1. SiGeCO2 (space group C2221, no. 20): optB88-vdW (remark: doubtful: it includes the strain energy of another functional's geometry) energy of mixing from Ge2CO2 and Si2CO2 in the I-4m2 structure -12.88 meV/atom